Lu3PbC (space group Pm-3m) by r²SCAN -> volume 21.6 Å³/atom
SrCaY4O8 (space group Amm2) by SevenNet-l3i5 (machine-learned potential) -> volume 14.9 Å³/atom
Ca2MgRhO6 (space group R-3) by SevenNet-l3i5 (machine-learned potential) -> formation energy -1.90 eV/atom
HfSe3 (hafnium triselenide) (space group Cmcm) by rev-vdW-DF2 -> density of states within about 0.2 eV of the Fermi level 0.141 states/eV per atom
Ru3Co4Sn2 (space group P-3m1) by r²SCAN (remark: not the ground state) -> magnetic moment 0.73 μB/atom
Rb2I3BrF2 (space group Amm2), Amm2 chemical order, 0% hetero-pairs by r²SCAN+SOC (remark: doubtful: it includes the strain energy of another functional's geometry) -> energy relative to the I4mm order 26.18 meV/atom
Cu2ZnSiS3Te (space group P1) by PET-OMat-S (machine-learned potential) -> shear modulus (Hill average) 31.14 GPa, Young's modulus (Hill average) 80.82 GPa, highest zone-centre vibration of the computed cell 475.2 cm⁻¹, energy relative to the Cm order with 50% unlike pairs 8.267 meV/atom, Poisson's ratio (Hill average) 0.297, longitudinal speed of sound in a polycrystal 4.878 km/s
MgLaPd4In2 (space group R-3m) by MACE-MPA-0 (machine-learned potential) (remark: without LO-TO splitting) -> highest zone-center phonon 253 cm-1